DFT results

- amorphous In-Ga-Zn-O (In:Ga:Zn = 1:4:1), O atom (bonded to 1 In, 2 Ga and 1 Zn; 3.87 Å from the defect) at an O vacancy (charge +2; the missing O was bonded to 3 Ga; nearest metals Ga at 2.3 Å, Ga at 2.3 Å, Ga at 2.9 Å, Zn at 3.0 Å and Ga at 3.0 Å): r2SCAN (remark: such values missed their lab check; a learned potential made the glass; includes a lasting rearrangement of the glass) quadrupole coupling C_Q of ¹⁷O -2.54 MHz, field-gradient asymmetry η 0.55
- amorphous In-Ga-Zn-O (In:Ga:Zn = 1:3:2), O atom (bonded to 2 In and 2 Ga at 1.89 to 2.32 Å), sample 6, generated by quenching, no defect introduced: r2SCAN with semicore states (remark: such values missed their lab check; a learned potential made the glass) quadrupole coupling C_Q of ¹⁷O -2.99 MHz
- amorphous-phase InGaZnO₄, O atom (bonded to 2 In and 1 Ga; 3.47 Å from the defect) at an O vacancy (charge +2; the missing O was bonded to 3 In; nearest metals In at 2.1 Å, In at 2.2 Å, In at 2.4 Å, Ga at 3.2 Å and In at 3.3 Å): LAK on r2SCAN geometries (remark: such values missed their lab check; a learned potential made the glass) quadrupole coupling C_Q of ¹⁷O 4.00 MHz
- amorphous In-Zn oxide (In:Zn = 1:5), O atom (bonded to 4 Zn; 2.71 Å from the defect) at interstitial H (charge +1; as a hydroxyl; nearest metals Zn at 2.2 Å, Zn at 2.3 Å, Zn at 2.5 Å, Zn at 2.8 Å and Zn at 2.9 Å): HSE06 on r2SCAN geometries (remark: such values missed their lab check; a learned potential made the glass) quadrupole coupling C_Q of ¹⁷O -1.89 MHz
- amorphous ternary oxide containing gallium and zinc in a mole ratio of 2 to 1, O atom (bonded to 1 Ga and 2 Zn at 1.82 to 1.93 Å), sample 7, generated by quenching, no defect introduced: LAK on r2SCAN geometries (remark: such values missed their lab check; a learned potential made the glass) quadrupole coupling C_Q of ¹⁷O 2.80 MHz
- amorphous In-Ga-Zn oxide (In:Ga:Zn = 2:3:1), O atom (bonded to 3 In at 2.09 to 2.26 Å), defect-free, quenched sample 5: r2SCAN with semicore states (remark: such values missed their lab check; a learned potential made the glass) quadrupole coupling C_Q of ¹⁷O -2.81 MHz
- amorphous In-Ga oxide (In:Ga = 1:2), O atom (bonded to 1 In and 2 Ga; 2.91 Å from the defect) at an O vacancy holding one H (charge -1; as H on metal; the missing O was bonded to 1 In and 3 Ga; nearest metals Ga at 1.7 Å, Ga at 1.9 Å, Ga at 2.2 Å, In at 2.5 Å and Ga at 3.4 Å): LAK on r2SCAN geometries (remark: such values missed their lab check; a learned potential made the glass; it may ionize in a larger cell; metals trap two of the electrons, and in HSE06 such forms are almost never as stable as charge +1; the sign means little, as η is near 1) quadrupole coupling C_Q of ¹⁷O 4.44 MHz
- amorphous In-Ga-Zn-O (In:Ga:Zn = 2:1:3), O atom (bonded to 2 Ga and 1 Zn; 2.65 Å from the defect) at interstitial H (charge +1; as a hydroxyl; nearest metals Ga at 2.4 Å, In at 2.5 Å, Zn at 2.6 Å, Zn at 2.7 Å and In at 3.2 Å): r2SCAN (remark: such values missed their lab check; a learned potential made the glass; includes a lasting rearrangement of the glass) quadrupole coupling C_Q of ¹⁷O 3.90 MHz, field-gradient asymmetry η 0.77